Calculated properties

[r²SCAN+rVV10] TaVCSe₂ in No. 156 (remark: metallic, and in good metals electrons carry most of the heat): B/G ratio = 1.43, speed of sound (longitudinal) = 3.98 km/s, shear-wave speed cs = 2.40 km/s, average elastic wave velocity vm = 2.65 km/s, characteristic Debye temperature Θ = 312 K, minimum lattice thermal conductivity κ_min = 0.76 W/m·K